Simulation summary

formula, symmetry, case, method, surface formation energy [J/m2]
LiCaMgSiN3, C2/m, (110) surface, DFT-r2SCAN, 1.41
(100)-oriented Mn5O8 surface, C2/m, -, DFT-r2SCAN, 0.84